formula	theory	remark	migration energy of the Ti–vacancy pair on Al sites [eV]
Ti diffusion in the Al bulk	PBEsol	the same calculation in r2SCAN missed its lab check	1.58